{"formula": "Ni4Cu3", "sg": "I4/mmm", "xc": "hybrid DFT (HSE06)", "remark": "doubtful: it includes the strain energy of another functional's geometry", "formation energy per atom [eV atom⁻¹]": 0.1}
{"formula": "BeCu2SnTe4", "sg": "I-4", "xc": "SCAN", "remark": "doubtful: it includes the strain energy of another functional's geometry", "formation energy per atom [eV atom⁻¹]": -0.2}
{"formula": "B20-type manganese monogermanide", "xc": "DFT (PBEsol)", "formation energy per atom [eV atom⁻¹]": -0.2}
{"formula": "Sc2AsS", "sg": "R-3m", "xc": "RPA@PBEsol", "remark": "doubtful: it includes the strain energy of another functional's geometry", "formation energy per atom [eV atom⁻¹]": -1.8}
{"formula": "Nb3RuMo4", "sg": "P4/mmm", "xc": "MACE-MPA-0 (machine-learned potential)", "formation energy per atom [eV atom⁻¹]": 0.0}
{"formula": "Nb₂Ru₅Al", "sg": "No. 47", "xc": "DFT (PBEsol)", "formation energy per atom [eV atom⁻¹]": -0.2}
{"formula": "YMnPtP2", "sg": "I-4m2", "xc": "hybrid DFT (HSE06)", "remark": "doubtful: it includes the strain energy of another functional's geometry", "formation energy per atom [eV atom⁻¹]": -0.7}
{"formula": "ZrTiIr", "sg": "No. 74", "xc": "DFT (PBEsol)", "formation energy per atom [eV atom⁻¹]": -0.8}
{"formula": "SiO2", "sg": "I41/amd", "xc": "DFT (PBEsol)", "formation energy per atom [eV atom⁻¹]": -2.8, "measured": "SiO2 (amorphous, vitreous): formation enthalpy = -903.49 kJ/mol, or -3.1213 eV/atom (298 K)"}
{"formula": "Sc₂Ir₂Zn", "sg": "No. 71", "xc": "DFT (LDA)", "remark": "doubtful: it includes the strain energy of another functional's geometry", "formation energy per atom [eV atom⁻¹]": -0.8}
{"formula": "SiGe₈C", "sg": "No. 160", "xc": "DFT (LDA)", "remark": "doubtful: it includes the strain energy of another functional's geometry", "formation energy per atom [eV atom⁻¹]": 0.3}
{"formula": "MgCd3Se2Te2", "sg": "Cmmm", "xc": "DFT (r2SCAN)", "formation energy per atom [eV atom⁻¹]": -0.6}
{"formula": "YGaBr6", "sg": "Fm-3m", "xc": "DFT (LDA)", "formation energy per atom [eV atom⁻¹]": -1.4}
{"formula": "SeO2Br2", "sg": "P4/mmm", "xc": "RPA@r2SCAN", "formation energy per atom [eV atom⁻¹]": 0.1}
{"formula": "TaTiW₂Si₄C₈", "sg": "No. 8", "xc": "PET-OMAD-S (machine-learned potential)", "formation energy per atom [eV atom⁻¹]": 0.1}
{"formula": "Ti₃Co₅", "sg": "No. 65", "xc": "BEEF-vdW", "remark": "doubtful: it includes the strain energy of another functional's geometry", "formation energy per atom [eV atom⁻¹]": -0.3}
{"formula": "Sc₃Au₂Si₄", "sg": "No. 12", "xc": "SevenNet-l3i5 (machine-learned potential)", "formation energy per atom [eV atom⁻¹]": -0.7}
{"formula": "CuGa₄AlTe₈", "sg": "No. 111", "xc": "PET-OMat-S (machine-learned potential)", "formation energy per atom [eV atom⁻¹]": -0.3}
{"formula": "Nb₂Co₂GaP", "sg": "No. 122", "xc": "hybrid DFT (HSE06)", "formation energy per atom [eV atom⁻¹]": -0.5}
{"formula": "CuHg₂GaSe₃S", "sg": "No. 8", "xc": "DFT (PBEsol)", "formation energy per atom [eV atom⁻¹]": -0.3}
{"formula": "K3GaP2", "sg": "C2/c", "xc": "DFT (r2SCAN)", "formation energy per atom [eV atom⁻¹]": -0.5}
{"formula": "TlPbBr3", "sg": "Pm-3m", "xc": "DFT (r2SCAN)", "formation energy per atom [eV atom⁻¹]": -1.0}
{"formula": "RbGaHf₂O₆", "sg": "No. 123", "xc": "MACE-MPA-0 (machine-learned potential)", "formation energy per atom [eV atom⁻¹]": -2.8}
{"formula": "MgHfTe₂", "sg": "No. 194", "xc": "optB88-vdW", "formation energy per atom [eV atom⁻¹]": -0.7}
{"formula": "CaLiAs", "sg": "No. 187", "xc": "PET-OMAD-S (machine-learned potential)", "formation energy per atom [eV atom⁻¹]": -0.9}
{"formula": "HfPdCuIn", "sg": "No. 216", "xc": "SevenNet-0 (machine-learned potential)", "formation energy per atom [eV atom⁻¹]": -0.4}
{"formula": "In₂CuVS₄", "sg": "No. 38", "xc": "DFT (LDA)", "formation energy per atom [eV atom⁻¹]": -0.5}
{"formula": "Hf2MoPt", "sg": "P4/mmm", "xc": "hybrid DFT (HSE06)", "formation energy per atom [eV atom⁻¹]": -0.7}
{"formula": "La2ZnSb4", "sg": "P-4m2", "xc": "SCAN", "remark": "doubtful: it includes the strain energy of another functional's geometry", "formation energy per atom [eV atom⁻¹]": -0.9}
{"formula": "ordered Sr₀.₅Ca₀.₅O", "sg": "No. 164", "xc": "MACE-MPA-0 (machine-learned potential)", "formation energy per atom [eV atom⁻¹]": -2.9}
{"formula": "Mn₅Pd", "sg": "No. 47", "xc": "DFT (r2SCAN)", "remark": "doubtful: a missing or small moment may come from starting with too little spin, or none", "formation energy per atom [eV atom⁻¹]": 0.5}
{"formula": "Mn₄FeGa", "sg": "No. 12", "xc": "DFT (PBEsol)", "remark": "doubtful", "formation energy per atom [eV atom⁻¹]": -0.1}